Simulation summary

With HSE06 ΔSCF on r²SCAN+rVV10 geometries, we obtain for a C atom (in a molecule with no bond to the surface; bonded to 2 H, O and C; one of 3 alike) of intact adsorbed (3-aminopropyl)triethoxysilane on amorphous SiO2 with 4.1 Si-CH3 groups/nm² (at a coverage of 0.69/nm²) (remark: its lab check passed, but had no case like this; one small patch, and a learned potential made the glass) an EB(C 1s) (adsorbate-free surface E_vac = 0, calibrated to one experimental line) of 291.63 eV.
Calculations on a C atom (in C5H2F6O2; bonded to 3 F and C; one of 2 alike) of reacted hexafluoroacetylacetone (enol) (inserted into a surface Si-Si bond) on OH/H-terminated Si(100)-(2×1) (one of each per dimer, all OH on the same side of the dimer row) (at a coverage of 0.85/nm²) with PBEsol ΔSCF on r²SCAN+rVV10 geometries (remark: its lab check passed, but had no case like this; other products may be lower; less sure, as electrons probably drifted into a level that the hole pulls down) yield an EB(C 1s) (adsorbate-free surface E_vac = 0, calibrated to one experimental line) of 296.13 eV.
With HSE06 ΔSCF on r²SCAN+rVV10 geometries, we obtain for a C atom (in C3H5O2; bonded to 2 O and C) of reacted EtCOOH (split into C3H5O2 (on Hf) and H (on O)) on hydroxylated monoclinic HfO2(-111), with 2.3 terminal OH and 2.3 bridging OH per nm² (coverage 0.76 per nm²) (remark: its lab check passed, but had no case like this; other products may be lower; less sure, as electrons probably drifted into a level that the hole pulls down) an EB(C 1s) (adsorbate-free surface E_vac = 0, calibrated to one experimental line) of 294.07 eV.
With r²SCAN ΔSCF on r²SCAN+rVV10 geometries, we obtain for a C atom (in C8H10O2Ru; bonded to 2 H, C and Ru; one of 2 alike) of the adsorbed product of the step Ru(dmbd)(CO)3 → Ru(dmbd)(CO)2* + CO (dmbd = 2,3-dimethylbutadiene) on (0001)-oriented α-Al2O3 with its surface hydroxylated to 15.3 bridging OH per nm² (at a coverage of 0.73/nm²) (remark: its lab check passed, but had no case like this; the product may have lower forms) an EB(C 1s) (adsorbate-free surface E_vac = 0, calibrated to one experimental line) of 288.41 eV.